r2SCAN with semicore states gives a Zn atom (bonded to 4 O at 1.96 to 2.17 Å) in amorphous Ga-Zn oxide (Ga:Zn = 1:5) (defect-free, quenched sample 7) (remark: such values missed their lab check; a learned potential made the glass) an electric quadrupole interaction constant C_Q(⁶⁷Zn) of 27.3 MHz.
LAK on r2SCAN geometries predicts that a Zn atom (bonded to 4 O; 2.93 Å from the defect) at interstitial H (charge +1; as a hydroxyl; nearest metals Zn at 2.2 Å, Zn at 2.4 Å, Zn at 2.6 Å, Zn at 2.7 Å and In at 2.8 Å) in amorphous In-Zn oxide (In:Zn = 1:5) (remark: such values missed their lab check; a learned potential made the glass) has an electric quadrupole interaction constant C_Q(⁶⁷Zn) of 20.9 MHz.
LAK on r2SCAN geometries gives a Zn atom (bonded to 5 O; 3.99 Å from the defect) at an O vacancy (charge 0; the missing O was bonded to 1 Ga and 3 Zn; nearest metals Zn at 1.4 Å, Ga at 1.7 Å, Zn at 1.9 Å, Zn at 2.4 Å and Zn at 3.4 Å) in amorphous Ga-Zn oxide (Ga:Zn = 1:2) (remark: such values missed their lab check; a learned potential made the glass) an electric quadrupole interaction constant C_Q(⁶⁷Zn) of -15.2 MHz.